Calculations on BaTaRhO<sub>6</sub>(11-20) surface (#149) (5.3 Å film) with PET-OMat-S (machine-learned potential) yield a surface energy per unit area of 0.56 J m-2.
With MACE-MPA-0 (machine-learned potential), we obtain for Ca<sub>2</sub>Ru<sub>3</sub>O<sub>8</sub>(110) surface (#12) (9.9 Å film) a surface energy per unit area of 0.91 J m-2.
Calculations on MgHf<sub>3</sub>Pt<sub>2</sub>(010) surface (#26) (8.0 Å film) with MACE-MPA-0 (machine-learned potential) yield a surface energy per unit area of 1.25 J m-2.
With DFT-LDA, we obtain for L21 TaNi<sub>2</sub>Ga(110) surface (10.4 Å film) (remark: doubtful: it includes the strain energy of another functional's geometry) a surface energy per unit area of 2.33 J m-2.
With Tersoff (force field), we obtain for gallium monoarsenide(100) surface (#136) (6.9 Å film) a surface energy per unit area of 0.65 J m-2. In experiments on GaAs (zinc-blende, F-43m), the surface energy is 0.86 J/m² ((110) face).
Calculations on V<sub>4</sub>WIr<sub>5</sub>(110) surface (#123) (3.9 Å film) with HISS (remark: doubtful: it includes the strain energy of another functional's geometry) yield a surface energy per unit area of 3.35 J m-2.
Calculations on the (010) surface of In2TeMoO8 (Cmmm) (10.4 Å film) with HISS (remark: doubtful: it includes the strain energy of another functional's geometry) yield a surface energy per unit area of 0.66 J m-2.
With GGA-PBEsol, we obtain for the (110) surface of La2IrPd (P4/mmm) (10.1 Å film) a surface energy per unit area of 0.79 J m-2.
With GGA-PBEsol, we obtain for scandium sesquiselenide(001) surface (#70) (5.7 Å film) a surface energy per unit area of 0.57 J m-2.
Calculations on Sc<sub>2</sub>S<sub>2</sub>Se(100) surface (#71) (7.4 Å film) with MACE-MPA-0 (machine-learned potential) yield a surface energy per unit area of 0.87 J m-2.
Calculations on the (11-20) surface of 1T-PdSe2 (P-3m1) (5.6 Å film) with r2SCAN+rVV10 (remark: doubtful: it includes the strain energy of another functional's geometry) yield a surface energy per unit area of 0.93 J m-2.
With GGA-PBEsol, we obtain for gold(0001) surface (#166) (4.8 Å film) a surface energy per unit area of 0.96 J m-2. In experiments on Au (Fm-3m), the mean surface energy is 1.37 J/m² (measurement temperature uncertain).
With HSE, we obtain for ordered Ga<sub>0.2</sub>Al<sub>0.8</sub>N(001) surface (#71) (14.4 Å film) a surface energy per unit area of 3.43 J m-2.
Calculations on YCo<sub>2</sub>Si<sub>2</sub>(100) surface (#139) (9.6 Å film) with HSE (remark: doubtful: it includes the strain energy of another functional's geometry) yield a surface energy per unit area of 2.49 J m-2.
Calculations on Ba<sub>2</sub>Cu<sub>3</sub>BiO<sub>6</sub>(101) surface (#123) (3.7 Å film) with r2SCAN+rVV10 yield a surface energy per unit area of 1.06 J m-2.
With HSEsol+SOC, we obtain for Y<sub>4</sub>N<sub>2</sub>STe<sub>2</sub>(010) surface (#12) (7.9 Å film) (remark: doubtful: it includes the strain energy of another functional's geometry) a surface energy per unit area of 1.04 J m-2.